Calculated properties

When a (31-1)-oriented surface of Cu3Pt2Mn2 in C2/m is calculated with DFT (r2SCAN) (remark: on (31−1), next to Mn), the energy barrier for dissociating gaseous H2 on the surface (r²SCAN) is 0.48 eV and the r2SCAN transition-state energy for H2 dissociation is 0.48 eV.

We ran DFT (r2SCAN) on a (0001)-oriented surface of Zr5N6 in P-3m1 (remark: on (0001), O next to Zr, H to N) and found that its E_FS(H2O dissociation, adjacent fragments, r²SCAN) is -1.10 eV.

We ran DFT (r2SCAN) on CuAu-I-type PdMn and found that its shear elastic modulus is 74 GPa and its modulus of elasticity in tension is 188 GPa.

We ran DFT (r2SCAN) on AlBe15Zn8Mg7CuTe32 in P-42m and found that its total magnetic moment per atom is 0.00 μ_B/atom.

When TiLu3O6 in Ia-3 is calculated with r2SCAN+U, the formation energy per atom is -3.73 eV/atom.

When Al2Zr3Ge in Cmcm is calculated with DFT (r2SCAN), the mean energy for a set of vacant lattice sites is 2.60 eV.

When Mn5FeCr6N12 in Cm is calculated with hybrid DFT (HSE06), the calculated bandgap energy is 0.00 eV.

When the (001) surface of LuAgSe2 in Pnma is calculated with DFT (r2SCAN) (remark: perhaps lowered by a distortion), the surface formation energy is 0.52 J/m².

When HfTl2O3 in P2_1/m is calculated with DFT (r2SCAN), the surface energy weighted by Wulff facet area fractions is 0.26 J/m², the largest {hkl} Wulff area fraction is 41 %, the Wulff shape flatness is 1.27, the elongation of the Wulff polyhedron is 1.97 and the formation energy of a 5-nanometer particle is -2.123 eV/atom.

We ran r2SCAN+rVV10 on a (01-12)-oriented surface of Ra2As in P-3m1 and found that its workfunction is 2.24 eV.

We ran hybrid DFT (HSE06) on VZnO3F in Pca2_1 and found that its calculated bandgap energy is 3.61 eV.

We ran DFT (r2SCAN) on HfSiS in P4/nmm and found that its total magnetic moment per atom is 0.00 μ_B/atom.

When SnS2 in Pnma is calculated with r2SCAN+rVV10, the bulk modulus is 52 GPa. In experiments on SnS2 (berndtite, P-3m1), the bulk modulus is 29 GPa (single crystal, isothermal, linear P-V fit to 5 GPa, static compression).

We ran DFT (r2SCAN) on Si4O7Te in P-62c and found that its total magnetic moment per atom is 0.00 μ_B/atom.

We ran hybrid DFT (HSE06) on GaNH2F2 in Cc and found that its calculated bandgap energy is 6.01 eV.

When the (110) surface of LaCoSi3 in I4mm (no spin) is calculated with DFT (r2SCAN), the surface formation energy is 1.35 J/m².